Calculated properties

Within rev-vdW-DF2, chromium(V) fluoride [C2/m, No. 12] is found to have an average nearest-neighbor distance at the 6-coordinate Cr site of 1.800 angstrom.
Within optB88-vdW, La2Zn5Al3 [P-4m2] (at 4.5 GPa) (remark: doubtful) is found to have a mean density of states in a window of roughly ±0.2 eV centred on E$_F$ of 0.394 states/eV per atom.
CsKTeF$_6$ [P312, No. 149] (+2.4% [0001]/[11$\bar{2}$0] shear strain) was studied in HSE06 hybrid DFT, where its average nearest-neighbor distance ⟨d$_{NN}$⟩ equals 2.245 angstrom, its shortest K–neighbor distance in the first coordination shell equals 2.663 angstrom and its longest K–X distance (X = first-shell neighbor) equals 2.679 angstrom.
Within HSE06 hybrid DFT, Ti$_4$CoO$_8$ (titanium cobalt oxide) [C2/m, No. 12] is found to have a mean density of states in a window of roughly ±0.4 eV centred on E$_F$ of 0.097 states/eV per atom, a spin polarization near the Fermi level of -97.82 % and a largest single-site spin moment (m$_{max}$) of 2.510 μ_B.
Within rev-vdW-DF2, SnHfMoS$_6$ (tin hafnium molybdenum sulfide) [P3m1, No. 156] (P = 2 GPa) is found to have a mean density of states in a window of roughly ±0.2 eV centred on E$_F$ of 0.209 states/eV per atom.
GeSnTe$_2$ [P4/mmm, No. 123] (+3% [001]/[110] shear strain) was studied in r2SCAN meta-GGA, where its power reflection coefficient at 589 nm equals 71.10 %, its refractive index at a wavelength of 589 nm equals 3.461, its imaginary refractive index (589 nm) equals 5.292, its refractive index at a wavelength of 193 nm equals 1.596 and its imaginary refractive index (193 nm) equals 1.441.
SrAg$_2$ intermetallic [P6/mmm, No. 191] was studied in r2SCAN meta-GGA, where its D$_{calc}$ equals 6.299 g/cm³, its average nearest-neighbor distance ⟨d$_{NN}$⟩ equals 2.974 angstrom, its unit-cell parameter a equals 4.763 angstrom, its lattice parameter c equals 4.070 angstrom and its average nearest-neighbor distance at the 12-coordinate Sr site equals 3.421 angstrom.
VHg$_5$Ag$_2$ intermetallic [I4/mmm, No. 139] was studied in DFT (PBEsol), where its mean density of states in a window of roughly ±0.2 eV centred on E$_F$ equals 0.491 states/eV per atom, its spin polarization near the Fermi level equals 14.54 %, its isotropic shear modulus μ (Hill approximation) equals 20.15 GPa, its Hill Young's modulus E$_H$ equals 56.22 GPa, its stiffness matrix element C11 equals 105.6 GPa and its stiffness matrix element C12 equals 79.93 GPa.
RhCo$_4$NiGa$_2$ intermetallic [R$\bar{3}$m, No. 166] was studied in DFT (PBEsol), where its average volume per atom equals 11.5 A^3/atom.
BiTe$_2$I$_4$ [P$\bar{1}$, No. 2] was studied in MN12-SX, where its calculated energy band gap equals 1.13 eV.
B$_2$AsN [P$\bar{4}$m2, No. 115] was studied in r2SCAN meta-GGA, where its polycrystalline shear wave velocity equals 5.920 km/s and its Debye temperature derived from elastic moduli equals 918.9 K.
SrLaAgSe$_3$ (strontium lanthanum silver selenide) [C2/m, No. 12] was studied in r2SCAN meta-GGA, where its calculated minimum direct energy gap equals 1.292 eV.
Within r2SCAN meta-GGA, iron(II) diphosphate [C2/m, No. 12] (under uniaxial strain of -0.5% in the [010] direction) is found to have a largest single-site spin moment (m$_{max}$) of 3.691 μ_B.
Ti$_4$AuC$_2$As [P$\bar{6}$m2, No. 187] (under uniaxial strain of +4.5% in the [11$\bar{2}$0] direction) was studied in DFT (PBEsol), where its mean density of states in a window of roughly ±0.2 eV centred on E$_F$ equals 0.610 states/eV per atom, its E$_{strain}$ equals 10.11 meV/atom and its uniaxial tensile stress (negative in compression) equals 6.664 GPa.
WTeO$_6$ [Cmmm, No. 65] was studied in r2SCAN meta-GGA, where its calculated minimum direct energy gap equals 1.697 eV.
SrCaCu$_2$As$_2$ (strontium calcium copper arsenide) [P$\bar{3}$m1, No. 164] was studied in rMS-RPBEl, where its mean density of states in a window of roughly ±0.2 eV centred on E$_F$ equals 0.094 states/eV per atom.
Within r2SCAN+rVV10, Ni$_{12}$AlP$_3$ (nickel aluminum phosphide) [P4/mmm, No. 123] is found to have a formation energy per atom of -0.32 eV/atom.
MgNi$_2$Al intermetallic [P4/mmm, No. 123] was studied in mBEEF, where its mean density of states in a window of roughly ±0.2 eV centred on E$_F$ equals 0.497 states/eV per atom and its avg. Fermi velocity v$_F$ equals 4.958 10⁵ m/s.
Ca$_2$YSe$_3$ (calcium yttrium selenide) [P$\bar{3}$m1, No. 164] was studied in DFT (PBEsol), where its bulk modulus B equals 62 GPa.
Fe$_3$Te$_4$ (iron telluride) [C2/m, No. 12] was studied in DFT (PBEsol) (remark: not the ground state), where its mean first-shell distance ⟨R⟩ for the Te site equals 2.594 angstrom.
Pd$_4$CuAgSn$_2$ intermetallic [P4/nmm, No. 129] was studied in WC, where its mean density of states in a window of roughly ±0.4 eV centred on E$_F$ equals 0.401 states/eV per atom.
Fe2TeS6 [P42/mnm] (at 20 GPa) was studied in r2SCAN meta-GGA, where its average volume per atom equals 15.7 A^3/atom.
KSmO$_2$ (potassium samarium oxide) [R$\bar{3}$m, No. 166] was studied in DFT (PBEsol), where its average volume per atom equals 16.6 A^3/atom.
Within MS-B86bl, In$_2$Ga$_2$Se$_3$Te$_3$ [P2/m, No. 10] is found to have a mean density of states in a window of roughly ±0.2 eV centred on E$_F$ of 0.373 states/eV per atom.
Within MVS, Cs5AuO2Te [P4/mmm] is found to have an average electron effective mass of 1.06 m0.
Within r2SCAN meta-GGA, Fe3Al4 [C2/m] is found to have an average nearest-neighbor distance at the 5-coordinate Al site of 2.572 angstrom.
RuCoCu2Al2 [Fmm2] was studied in HSEsol, where its magnetic moment per atom equals 0.50 μB per atom.
HfZrNi$_2$Si$_4$ (hafnium zirconium nickel silicide) [P4mm, No. 99] (P = 2 GPa) was studied in BEEF-vdW, where its mean density of states in a window of roughly ±0.2 eV centred on E$_F$ equals 0.596 states/eV per atom.
Ti$_3$ZrIn$_2$C$_2$ (titanium zirconium indium carbide) [P$\bar{3}$m1, No. 164] was studied in DFT (PBEsol), where its mean density of states in a window of roughly ±0.4 eV centred on E$_F$ equals 0.379 states/eV per atom.
Within HSE12s, Sr2Ti2O5 [P4/mmm] is found to have an average volume per atom of 12.8 A^3/atom.
LiScSn2O6 [R3] was studied in N12-SX, where its calculated energy band gap equals 4.52 eV.
Within DFT (PBEsol), IrNiZn$_6$ intermetallic [Pmm2, No. 25] (remark: without LO-TO splitting) is found to have a highest phonon wavenumber at q = 0 (without LO–TO splitting) of 244 1/cm.